When V_O filled by two H in low-density amorphous InGaZnO₄ (mass density 5.53 g/cm³) (averaged across sites) is calculated with r2SCAN + transition-state theory (remark: a learned potential made the glass; not checked against measurements), the log10 hop frequency per second over the lowest barrier taking two H bonded to metals to H₂, charge 0, 100 °C is -3.4, the log10 hop frequency per second over the lowest barrier taking two H bonded to metals to H₂, charge 0, 250 °C is 1.4 and the log10 hop frequency per second over the lowest barrier taking two H bonded to metals to H₂, charge 0, 400 °C is 4.1.